r²SCAN+rVV10 run on rhombohedral Li17Mg5Pd7Ge7Te4 in R3m finished: enthalpy of formation = -0.69 eV/atom
r²SCAN run on Heusler YMgZn2, (331) surface finished: work function Φ = 3.82 eV
r²SCAN run on L12 Pd3Pt finished: magnetization M = 0.37 μ_B/atom
HSE06 run on B2 KI finished: calculated bandgap energy = 4.41 eV [experiment: KI (rocksalt, Fm-3m): band gap 6.0 eV]
r²SCAN run on rhombohedral Y7ScO12 in R-3, (21-34) surface finished: surface energy γ = 1.35 J/m2
r²SCAN run on cubic Pa3Ir3Sb4 in I-43d finished: mass density = 13.00 g/cm³, energy above the lowest-energy combination of other phases = -168 meV/atom, cohesive energy of the solid = 5.97 eV/atom
r²SCAN+rVV10 run on rhombohedral Na2SrMg2Ge2 in R-3m, (0001) surface finished: ionization energy = 2.18 eV
r²SCAN+rVV10 run on cubic NF3 in I-43m, (100) surface, alt. termination finished: surface energy γ = 0.09 J/m2
r²SCAN+rVV10 run on hexagonal ordered Cd0.25Zn0.75Se in P6_3mc, (21-30) surface finished: surface energy γ = 0.48 J/m2
r²SCAN+rVV10 run on CsFe3Te3 in P-3 finished: volume = 27.7 A^3/atom
r²SCAN run on cubic KHgZnF6 in F-43m finished: rigidity modulus = 24 GPa, Young modulus = 66 GPa
isotropic Eliashberg theory in r²SCAN run on hexagonal LuMoC2 in P6_3/mmc finished: Tc (iso. Eliashberg, r2SCAN) = 22.7 K
PBEsol run on tetragonal BaPt2B2 in I4/mmm finished: volume = 17.2 A^3/atom
r²SCAN+rVV10 run on tetragonal Be3As2 in I-42d finished: bulk modulus K = 83 GPa
r²SCAN+rVV10 run on orthorhombic PbLuMn2Te8 in Amm2 finished: magnetization M = 0.00 μ_B/atom
r²SCAN run on orthorhombic Sm3Pd4As4 in Immm (remark: 4f levels left out) finished: calculated bandgap energy = 0.00 eV
r²SCAN+rVV10 run on tetragonal Th2Sn5N2 in I4/mmm, (001) surface finished: surface energy γ = 0.26 J/m2
HSE06 with independent particles, at long wavelengths run on monoclinic CuScO2 in P2/c, wavelength: 193 finished: HSE06 independent-particle refractive index in the long-wavelength limit = 2.09, long-wavelength birefringence in the independent-particle approximation with HSE06 bands = 0.128
PBEsol run on hexagonal LiRu7Rh4 in P-6m2 finished: volume = 13.4 A^3/atom
r²SCAN run on perovskite CaCoH3, (111) surface finished: surface energy γ = 1.46 J/m2
r²SCAN+rVV10 run on orthorhombic Hg2Be3Se3 in Pmm2 finished: magnetization M = 0.00 μ_B/atom
r²SCAN run on monoclinic Pd2BeSi in P2_1 finished: magnetization M = 0.00 μ_B/atom
r²SCAN+rVV10 run on Sc3Ir in Cmcm, (001) surface finished: work function Φ = 3.01 eV
HSE06+D3 run on Y2TeSe2 in Immm finished: volume = 30.2 A^3/atom